DFT results

CuGaSSe (space group Pmm2), +2% biaxial strain in the (001) plane, other dimensions held; DFT-PBE; mean distance to the nearest neighbour: 2.385 Å; shortest distance from S to its first shell of neighbours: 2.330 Å; longest distance from S to its first shell of neighbours: 2.408 Å
trigonal Ga₄TeSe₃ (space group P3m1), +2.4% (0001) biaxial strain, out-of-plane dimension fixed; PBE+D3(BJ); mean distance to the nearest neighbour: 2.506 Å; shortest distance from Ga to its first shell of neighbours: 2.448 Å; longest distance from Ga to its first shell of neighbours: 2.643 Å
tetragonal ScTaPd₆ (space group P4/mmm), uniaxial [001] strain of +4.5%, laterally clamped; DFT-PBEsol; mean distance to the nearest neighbour: 2.774 Å; shortest distance from Sc to its first shell of neighbours: 2.774 Å; longest distance from Sc to its first shell of neighbours: 2.897 Å
cubic AuLiZn₂ (space group Fm3̄m), lattice fixed to that of AuScZn₂; DFT-PBE; mean distance to the nearest neighbour: 2.782 Å; mean distance from the Li site to its 8 nearest neighbours: 2.782 Å